First-principles data

tin-doped Si3Ge (P-4m2) containing 2.5×10²⁰ cm⁻³ of substitutional Sn_Ge (2.08% of that sublattice) (periodically doped ordered alloy, neutral impurities, r2SCAN cell parameters from before doping, excluding SOC) was studied in TASK on r2SCAN geometries (remark: the same calculation in HSE06 missed its lab check), where its computed E_g(doped) − E_g(undoped), taken between host-like band edges equals -0.014 eV.
Within HSE06 on r2SCAN geometries, β-Ga2O3 (C2/m) containing H_O defects at 9.5×10²⁰ cm⁻³ (1.67% of all O sites) (dopants: neutral and periodic, site neighbors: 3 Ga (1 tetrahedral), lattice: undoped r2SCAN, site symmetry: m, SOC: off) (remark: this method missed its lab check; another form is close in energy, and other methods may prefer it) is found to have a computed E_g(doped) − E_g(undoped), taken between host-like band edges of 0.031 eV.
InAs (F-43m) with 6.25% of the In atoms replaced by Al (1.1×10²¹ cm⁻³) (ordered doping with neutral centers, lattice parameters constrained to undoped r2SCAN+rVV10 values, excluding spin-orbit coupling) was studied in HSE06 on r2SCAN geometries (remark: this method missed its lab check), where its computed E_g(doped) − E_g(undoped), taken between host-like band edges equals 0.058 eV.
Within TASK on r2SCAN geometries, SnO2 (P42/mnm) with Ta on 4.17% of the Sn sites (1.1×10²¹ cm⁻³) (periodic array of neutral dopants, at the undoped r2SCAN lattice, no spin-orbit coupling) (remark: the same calculation in HSE06 missed its lab check) is found to have a computed E_g(doped) − E_g(undoped), taken between host-like band edges of 0.108 eV.
GaN (P63mc) with Be on 2.78% of the Ga sites (1.2×10²¹ cm⁻³) (periodic array of neutral dopants, at the undoped r2SCAN lattice, no spin-orbit coupling) was studied in HSE06 on r2SCAN geometries (remark: this method missed its lab check), where its computed E_g(doped) − E_g(undoped), taken between host-like band edges equals -0.067 eV.
InAs (F-43m) with 6.25% of the In atoms replaced by Zn (1.1×10²¹ cm⁻³) (ordered doping with neutral centers, lattice parameters constrained to undoped r2SCAN+rVV10 values, excluding spin-orbit coupling) was studied in TASK on r2SCAN geometries (remark: the same calculation in HSE06 missed its lab check), where its computed E_g(doped) − E_g(undoped), taken between host-like band edges equals 0.007 eV.
Within LAK on r2SCAN geometries, ZnO:Ge (P6₃mc) with [Ge] = 5.9×10²⁰ cm⁻³ (1.39% of Zn sites) (neutral dopants in a periodic supercell, undoped r2SCAN lattice parameters, without SOC) (remark: the same calculation in HSE06 missed its lab check) is found to have a computed E_g(doped) − E_g(undoped), taken between host-like band edges of -0.091 eV.
ZnO (P63mc) with Hf on 2.08% of the Zn sites (8.8×10²⁰ cm⁻³) (periodic array of neutral dopants, at the undoped r2SCAN lattice, no spin-orbit coupling) was studied in LAK on r2SCAN geometries (remark: the same calculation in HSE06 missed its lab check), where its computed E_g(doped) − E_g(undoped), taken between host-like band edges equals -0.025 eV.
4H-SiC (P63mc) with As on 6.25% of the Si sites (3.0×10²¹ cm⁻³) (periodic array of neutral dopants, site beside 4 C (quasi-cubic), at the undoped r2SCAN lattice, site symmetry 3m, no spin-orbit coupling) was studied in TASK on r2SCAN geometries (remark: the same calculation in HSE06 missed its lab check; another form is close in energy, and other methods may prefer it), where its computed E_g(doped) − E_g(undoped), taken between host-like band edges equals -0.102 eV.
ZnO:Al (P6₃mc) with [Al] = 8.8×10²⁰ cm⁻³ (2.08% of Zn sites) (neutral dopants in a periodic supercell, undoped r2SCAN lattice parameters, without SOC) was studied in HSE06 on r2SCAN geometries (remark: this method missed its lab check), where its computed E_g(doped) − E_g(undoped), taken between host-like band edges equals -0.092 eV.
Within r2SCAN, Sn-doped InAs (F-43m, 2.8×10²⁰ cm⁻³, 1.56% of In sites substituted) (ordered doping with neutral centers, lattice parameters constrained to undoped r2SCAN+rVV10 values, excluding spin-orbit coupling) (remark: the same calculation in HSE06 missed its lab check) is found to have a computed E_g(doped) − E_g(undoped), taken between host-like band edges of -0.032 eV.
Si3Ge (P-4m2) with As on 1.56% of the Ge sites (1.9×10²⁰ cm⁻³) (ordered alloy, periodic array of neutral dopants, at the undoped r2SCAN lattice, no spin-orbit coupling) was studied in r2SCAN (remark: the same calculation in HSE06 missed its lab check), where its computed E_g(doped) − E_g(undoped), taken between host-like band edges equals -0.031 eV.
Si (Fd-3m) with Bi on 0.781% of the Si sites (3.9×10²⁰ cm⁻³) (periodic array of neutral dopants, at the undoped r2SCAN lattice, no spin-orbit coupling) was studied in HSE06 on r2SCAN geometries (remark: this method missed its lab check), where its computed E_g(doped) − E_g(undoped), taken between host-like band edges equals -0.045 eV.
Si3Ge (P-4m2) with Sb on 4.17% of the Si sites (1.5×10²¹ cm⁻³) (ordered alloy, periodic array of neutral dopants, site beside 2 Si and 2 Ge, at the undoped r2SCAN lattice, site symmetry mm2, no spin-orbit coupling) was studied in r2SCAN (remark: the same calculation in HSE06 missed its lab check; another form is close in energy, and other methods may prefer it), where its computed E_g(doped) − E_g(undoped), taken between host-like band edges equals -0.011 eV.
Within LAK on r2SCAN geometries, silicon-doped R3m InGaZnO4 with a dopant concentration of 3.1×10²¹ cm⁻³ (25% of the gallium sites) (Ga/Zn layer-ordered crystal, periodic neutral dopants, pristine r2SCAN cell, no SOC) (remark: the same calculation in HSE06 missed its lab check) is found to have a computed E_g(doped) − E_g(undoped), taken between host-like band edges of 0.018 eV.
4H-SiC (space group P6₃mc) in which Ge replaces 6.25% of the Si atoms (3.0×10²¹ cm⁻³) (periodically repeated neutral dopants, h site coordinated by 4 C, r2SCAN lattice constants of the pristine host, site symmetry 3m, no SOC) was studied in LAK on r2SCAN geometries (remark: the same calculation in HSE06 missed its lab check; another form is close in energy, and other methods may prefer it; other states lie between the host-like edges), where its computed E_g(doped) − E_g(undoped), taken between host-like band edges equals 0.030 eV.
SnO2 (P42/mnm) doped on the Sn site at an atomic ratio Hf/(Hf+Sn) of 6.25% (1.7×10²¹ cm⁻³) (neutral dopants in a periodic supercell, undoped r2SCAN lattice parameters, without SOC) was studied in LAK on r2SCAN geometries (remark: the same calculation in HSE06 missed its lab check), where its computed E_g(doped) − E_g(undoped), taken between host-like band edges equals 0.225 eV.
Within r2SCAN, GaAs (F-43m) with 6.25% of the As atoms replaced by Se (1.4×10²¹ cm⁻³) (neutral dopants in a periodic supercell, undoped r2SCAN lattice parameters, without SOC) (remark: the same calculation in HSE06 missed its lab check) is found to have a computed E_g(doped) − E_g(undoped), taken between host-like band edges of -0.036 eV.
Within LAK on r2SCAN geometries, ZnO (P63mc) with Ga on 2.78% of the Zn sites (1.2×10²¹ cm⁻³) (periodic array of neutral dopants, at the undoped r2SCAN lattice, no spin-orbit coupling) (remark: the same calculation in HSE06 missed its lab check) is found to have a computed E_g(doped) − E_g(undoped), taken between host-like band edges of -0.057 eV.
ZnO (P63mc) with Mg on 6.25% of the Zn sites (2.6×10²¹ cm⁻³) (periodic array of neutral dopants, at the undoped r2SCAN lattice, no spin-orbit coupling) was studied in HSE06 on r2SCAN geometries (remark: this method missed its lab check), where its computed E_g(doped) − E_g(undoped), taken between host-like band edges equals 0.131 eV.
Be-doped InAs (F-43m, 6.6×10²⁰ cm⁻³, 3.7% of In sites substituted) (ordered doping with neutral centers, lattice parameters constrained to undoped r2SCAN+rVV10 values, excluding spin-orbit coupling) was studied in HSE06 on r2SCAN geometries (remark: this method missed its lab check), where its computed E_g(doped) − E_g(undoped), taken between host-like band edges equals 0.018 eV.
ZnO (space group P63mc) doped with 2.6×10²¹ cm⁻³ In (6.25% of the Zn sublattice) (neutral dopants in a periodic supercell, undoped r2SCAN lattice parameters, without SOC) was studied in HSE06 on r2SCAN geometries (remark: this method missed its lab check), where its computed E_g(doped) − E_g(undoped), taken between host-like band edges equals -0.521 eV.
Within TASK on r2SCAN geometries, Si (Fd-3m) with C on 3.12% of the Si sites (1.5×10²¹ cm⁻³) (periodic array of neutral dopants, at the undoped r2SCAN lattice, no spin-orbit coupling) (remark: the same calculation in HSE06 missed its lab check) is found to have a computed E_g(doped) − E_g(undoped), taken between host-like band edges of 0.015 eV.
Within LAK on r2SCAN geometries, ZnO:Ti (P6₃mc) with [Ti] = 8.8×10²⁰ cm⁻³ (2.08% of Zn sites) (neutral dopants in a periodic supercell, undoped r2SCAN lattice parameters, without SOC) (remark: the same calculation in HSE06 missed its lab check) is found to have a computed E_g(doped) − E_g(undoped), taken between host-like band edges of 0.004 eV.
Ge-doped InP (F-43m, 6.1×10²⁰ cm⁻³, 3.12% of P sites substituted) (ordered doping with neutral centers, lattice parameters constrained to undoped r2SCAN+rVV10 values, excluding spin-orbit coupling) was studied in LAK on r2SCAN geometries (remark: the same calculation in HSE06 missed its lab check), where its computed E_g(doped) − E_g(undoped), taken between host-like band edges equals -0.132 eV.
Within r2SCAN, titanium-doped R3m InGaZnO4 with a dopant concentration of 1.4×10²¹ cm⁻³ (11.1% of the gallium sites) (Ga/Zn layer-ordered crystal, periodic neutral dopants, pristine r2SCAN cell, no SOC) (remark: the same calculation in HSE06 missed its lab check) is found to have a computed E_g(doped) − E_g(undoped), taken between host-like band edges of 0.146 eV.
Within LAK on r2SCAN geometries, SnO2 (P42/mnm) doped on the Sn site at an atomic ratio Mo/(Mo + Sn) = 2.08% (5.7×10²⁰ cm⁻³) (neutral dopants in a periodic supercell, undoped r2SCAN lattice parameters, without SOC) (remark: the same calculation in HSE06 missed its lab check; other states lie between the host-like edges) is found to have a computed E_g(doped) − E_g(undoped), taken between host-like band edges of 0.068 eV.
ZnO:Nb (P6₃mc) with [Nb] = 8.8×10²⁰ cm⁻³ (2.08% of Zn sites) (periodic array of neutral dopants, at the undoped r2SCAN lattice, site symmetry m, no spin-orbit coupling) was studied in LAK on r2SCAN geometries (remark: the same calculation in HSE06 missed its lab check; another form is close in energy, and other methods may prefer it), where its computed E_g(doped) − E_g(undoped), taken between host-like band edges equals 0.002 eV.
tin-doped R3m InGaZnO4 with a dopant concentration of 1.4×10²¹ cm⁻³ (11.1% of the indium sites) (Ga/Zn layer-ordered crystal, periodic neutral dopants, pristine r2SCAN cell, no SOC) was studied in HSE06 on r2SCAN geometries (remark: this method missed its lab check), where its computed E_g(doped) − E_g(undoped), taken between host-like band edges equals -0.271 eV.
Within r2SCAN, Cd-doped InP (F-43m, 7.3×10²⁰ cm⁻³, 3.7% of In sites substituted) (ordered doping with neutral centers, lattice parameters constrained to undoped r2SCAN+rVV10 values, excluding spin-orbit coupling) (remark: the same calculation in HSE06 missed its lab check) is found to have a computed E_g(doped) − E_g(undoped), taken between host-like band edges of -0.035 eV.
Within LAK on r2SCAN geometries, 4H-SiC (P63mc) at a substitutional Sn doping level of 3.8×10²⁰/cm³ (0.781% of Si lattice sites) (periodically repeated neutral dopants, h site coordinated by 4 C, r2SCAN lattice constants of the pristine host, site symmetry 3m, no SOC) (remark: the same calculation in HSE06 missed its lab check; another form is close in energy, and other methods may prefer it) is found to have a computed E_g(doped) − E_g(undoped), taken between host-like band edges of -0.003 eV.
Within HSE06 on r2SCAN geometries, boron-doped Si3Ge (P-4m2) containing 3.8×10²⁰ cm⁻³ of substitutional B_Ge (3.12% of that sublattice) (periodically doped ordered alloy, neutral impurities, r2SCAN cell parameters from before doping, excluding SOC) (remark: this method missed its lab check) is found to have a computed E_g(doped) − E_g(undoped), taken between host-like band edges of -0.015 eV.